DFT results

DFT-r2SCAN gives N-site O (site 2 of 3) in Nb4VN5 [No. 187] (on 1 of 20 sublattice sites) an a-axis lattice constant of 2.917 Å, a lattice parameter c of 14.17 Å, an average bond length at the dopant site (6 nearest neighbors) of 2.242 Å and a relative variation of the volume per atom of 0.094 %. DFT-r2SCAN gives LaIr2SnSb [No. 129] an a-axis lattice constant of 4.432 Å, a lattice parameter c of 11.04 Å, a theoretical density of 11.70 g/cc, a mean distance to the closest neighbouring atom of 2.764 Å and a minimum interatomic distance of 2.556 Å.